Crystal, Space group, Method, CIE 1976 lightness, a* (CIELAB colour), b*, C*ab
Y-Ru-Ga compound YRuGa5, "P4/mmm, No. 123", r2SCAN, 76, 4, -2, 5
holmium nickel silicide (HoNiSi2), "Cmcm, No. 63", r2SCAN, 75, -1, 3, 3
EuHfRh2, P4/mmm, r2SCAN, 74, 4, 4, 5
La-Cu-Au-Al compound La2CuAu3Al4, "P-4m2, No. 115", r2SCAN, 75, 0.00, -2, 2